DFT results

Q: What does r2SCAN+D3(BJ) give for Ta₂NbW₃(010) (space group Cmmm) (d_slab = 20.4 Å)?
A: The density of states within about 0.2 eV of the Fermi level is 0.773 states/eV per atom.

Task: estimate the r2SCAN+rVV10 result for Au at the Ag position in AgCuCdGeSe₄ (space group I4̄) (1 of 4 replaced).
Answer: substitution energy 0.58 eV

Task: estimate the LDA result for PdAg15 (space group P-6m2).
Answer: density of states within about 0.4 eV of the Fermi level 0.307 states/eV per atom

Task: estimate the HSE06+D3 result for Mo2Se3Te (space group P2/m).
Answer: mean spacing of the layers 6.715 Å

Task: estimate the LDA result for a neutral Ge-on-Mn antisite in Mn2GeS4 (space group Fd-3m) (28-atom cell) (remark: doubtful: the result may owe much to the strain of another method's geometry).
Answer: net spin moment of the cell 30.2 μB and largest spin moment on one atom 3.884 μB

Q: What does PBEsol+SOC give for Hf at the Sr position in scheelite-type SrMoO₄ (1 of 4 replaced) (remark: doubtful: the moment doesn't fit the electron count, so bands are partly filled on this k-mesh)?
A: The net spin moment of the cell is 0.886 μB, the largest spin moment on one atom is 0.563 μB and the largest orbital moment on one atom, in size is 0.020 μB.

Task: estimate the HSE06 result for K₂PdS₂(010) (space group Cmc2₁) (d_slab = 17.2 Å).
Answer: ionization potential 3.77 eV

Task: estimate the LDA result for AgAlS₂ (space group Pna2₁) (remark: doubtful: it includes the strain energy of another functional's geometry).
Answer: energy of formation -0.82 eV per atom

Task: estimate the HSE12s result for Rb₂MgCdF₆(110) (space group Fm3̄m) (d_slab = 11.9 Å).
Answer: ionization potential 8.84 eV

Task: estimate the PBEsol result for Rb₄IrO₄(010) (space group C2/m) (d_slab = 9.7 Å) (remark: doubtful: two programs disagree under PBEsol).
Answer: surface energy 0.57 J/m²

Task: estimate the PBEsol result for a (110) surface slab of Ta₄WMo (~9 Å thick).
Answer: lattice constant a 4.547 Å, lattice constant b 9.774 Å, mean distance to the nearest neighbour 2.685 Å and height between the outermost atoms 6.676 Å

Task: estimate the r²SCAN result for Hf₂Zr₂CN₃ (space group R3̄m).
Answer: density of states within about 0.4 eV of the Fermi level 0.279 states/eV per atom

Task: estimate the PBEsol result for a neutral interstitial N atom in TaC (space group I4/mmm) (biaxial ε_∥ = -1.6% on (001), 32 atoms/cell).
Answer: largest shift of a host atom 0.237 Å

Task: estimate the PET-OMat-S (machine-learned potential) result for Ba3Sc2Bi4 (space group C2/m).
Answer: energy of formation -0.77 eV per atom

Q: What does LDA give for Cd at the Ga position (next to 1 Ga, 1 S and 2 Te) in a sheet of Ga₂TeS (1 of 16 replaced)?
A: The calculated widest gap near the Fermi level is 1.050 eV and the calculated gap between filled and empty levels is 0.000 eV.

Q: What does MGGAC give for a two-dimensional crystal of Li₂TeI₆ (space group R3̄) (2 layers thick)?
A: The ionization potential is 6.86 eV.

Task: estimate the mBEEF result for Se at the Te position in Zr₅Te₄ (space group I4/m) (1 of 12 replaced).
Answer: density of states within about 0.4 eV of the Fermi level 0.643 states/eV per atom

Task: estimate the PBEsol result for the (10-10) surface of Mg2Ga (space group R32) (7.7 Å film).
Answer: work function 3.46 eV

Task: estimate the r²SCAN result for Zr₄TiC₅(110) (space group I4/mmm) (d_slab = 9.2 Å).
Answer: mean distance to the nearest neighbour 2.235 Å, distance between the film's outermost nuclei 7.000 Å and shortest distance between two atoms 2.069 Å

Q: What does HSEsol give for BeCdSe2 (space group I-42d)?
A: The calculated smallest direct gap is 2.679 eV.

Q: What does r2SCAN-L give for Ti₃Ir₂NiGa₃(101̄0) (space group P6̄2m) (d_slab = 18.4 Å)?
A: The density of states within about 0.2 eV of the Fermi level is 0.557 states/eV per atom.

Task: estimate the BEEF-vdW result for Fe at the Pd position in Pt₂Pd₄B (space group Fddd) (1 of 16 replaced) (remark: doubtful: it includes the strain energy of another functional's geometry).
Answer: substitution energy 0.09 eV

Q: What does HSE06 give for CdHg₂SeO₆ (space group P1̄)?
A: The energy of formation is -0.69 eV per atom.

Q: What does r²SCAN give for Hf₃MnN(110) (space group Cmcm) (d_slab = 12.4 Å) (remark: doubtful)?
A: The surface energy is 1.71 J/m².